Computed values

- monoclinic HfO2 (space group P21/c), Al on Hf's site next to Sn on Hf's site: r2SCAN metastable (2-/-) thermodynamic transition level above the valence band edge 3.93 eV, metastable (3-/2-) thermodynamic transition level above the valence band edge 3.55 eV